orthorhombic TaNbW2S8 (No. 65)
functional: GGA-PBE
remark: doubtful: it includes the strain energy of another functional's geometry
formation energy from the elements: -0.68 eV/atom

orthorhombic W2MoO9 (No. 65)
functional: r²SCAN
remark: doubtful: it includes the strain energy of another functional's geometry
formation energy from the elements: -2.15 eV/atom

cubic FeNi (No. 221)
functional: PET-OMat-S (machine-learned potential)
formation energy from the elements: 0.08 eV/atom

SnCO4 (P4/nbm)
functional: GGA-PBEsol
remark: doubtful: it includes the strain energy of another functional's geometry
formation energy from the elements: -1.13 eV/atom

Ni8CN (P4/mmm)
functional: GGA-PBEsol
formation energy from the elements: 0.11 eV/atom

orthorhombic Ta2WMoS8 (No. 25)
functional: r2SCAN+rVV10
remark: doubtful: it includes the strain energy of another functional's geometry
formation energy from the elements: -1.13 eV/atom

trigonal HfTa5C6 (No. 164)
functional: revTPSS
remark: doubtful: it includes the strain energy of another functional's geometry
formation energy from the elements: -0.81 eV/atom

trigonal ordered ZnS0.75Se0.25 (No. 156)
functional: LDA
formation energy from the elements: -0.87 eV/atom

tetragonal Fe5Co3Pt2 (No. 123)
functional: MS2
remark: doubtful: it includes the strain energy of another functional's geometry
formation energy from the elements: -0.21 eV/atom

monoclinic HfWO4 (No. 7)
functional: r²SCAN
remark: doubtful: it includes the strain energy of another functional's geometry
formation energy from the elements: -2.78 eV/atom

monoclinic Li2Ag3F6 (No. 12)
functional: SevenNet-0 (machine-learned potential)
formation energy from the elements: -1.67 eV/atom

cubic HfTiSi (No. 216)
functional: PET-OMat-S (machine-learned potential)
formation energy from the elements: 0.46 eV/atom

trigonal HfTaZrN3 (No. 156)
functional: PET-OMat-S (machine-learned potential)
formation energy from the elements: -1.53 eV/atom

rhombohedral ordered SnS0.5Se0.5 (No. 166)
functional: GGA-PBE
formation energy from the elements: -0.42 eV/atom

orthorhombic NbVMn (No. 74)
functional: r²SCAN
remark: doubtful: it includes the strain energy of another functional's geometry
formation energy from the elements: -0.09 eV/atom

Cu2SnPAs (P4mm)
functional: LDA
remark: doubtful: it includes the strain energy of another functional's geometry
formation energy from the elements: 0.15 eV/atom

TaVS2Se2 (P3m1)
functional: vdW-DF2
remark: doubtful: it includes the strain energy of another functional's geometry
formation energy from the elements: -0.80 eV/atom

AuBiBr4 (Cmmm)
functional: PET-MAD-S 1.6+D3(BJ) (machine-learned potential)
formation energy from the elements: -0.65 eV/atom

Sr7CaTi8O24 (Pm-3m)
functional: MACE-MPA-0 (machine-learned potential)
formation energy from the elements: -3.29 eV/atom

tetragonal TaTiO4 (No. 113)
functional: LDA
remark: doubtful: it includes the strain energy of another functional's geometry
formation energy from the elements: -3.42 eV/atom

Ca3BiVO7 (I4mm)
functional: LDA
remark: doubtful: it includes the strain energy of another functional's geometry
formation energy from the elements: -2.36 eV/atom

Pd2PSb2Cl (P21)
functional: vdW-DF
formation energy from the elements: -0.36 eV/atom

triclinic TlCoW2O8 (No. 1)
functional: PBE+U
formation energy from the elements: -1.77 eV/atom

chromium vanadate-III
functional: GGA-PBEsol
remark: doubtful: it includes the strain energy of another functional's geometry
formation energy from the elements: -2.38 eV/atom

trigonal In2GaAlP4 (No. 156)
functional: PET-MAD-S 1.6 (machine-learned potential)
formation energy from the elements: -0.46 eV/atom

Na6GeSe (P-6m2)
functional: SCAN
remark: doubtful: it includes the strain energy of another functional's geometry
formation energy from the elements: -0.43 eV/atom

trigonal GeMo3C3Sn (No. 156)
functional: rev-vdW-DF2
remark: doubtful: it includes the strain energy of another functional's geometry
formation energy from the elements: 0.35 eV/atom

tetragonal Sr4Bi2O (No. 139)
functional: SevenNet-l3i5 (machine-learned potential)
formation energy from the elements: -1.48 eV/atom

hexagonal BaTiS3 (barium titanium sulfide) (No. 194)
functional: PET-OMat-S (machine-learned potential)
formation energy from the elements: -1.66 eV/atom

orthorhombic Cd4S2SeTe (No. 65)
functional: GGA-PBEsol
formation energy from the elements: -0.40 eV/atom

hexagonal Ta3CrFe3Ni9 (No. 187)
functional: GGA-PBE
formation energy from the elements: -0.18 eV/atom

trigonal AgIr3Ni2 (No. 156)
functional: PET-OMat-S (machine-learned potential)
formation energy from the elements: 0.18 eV/atom